{"compound": "Cr³⁺-doped Cs2NaInBr6", "method": "Our DFT code and PySCF (periodic CASCI)", "²E_g energy level [eV]": 1.643, "⁴T_2g ← ⁴A_2g absorption maximum [eV]": 1.220, "emission transition energy [eV]": 0.900}
{"compound": "Cr³⁺-doped Cs2NaGaF6", "method": "VASP and PySCF (embedded CASSCF)", "²E_g energy level [eV]": 2.443, "Stokes shift (4T2) [eV]": 0.338, "emission transition energy [eV]": 1.392}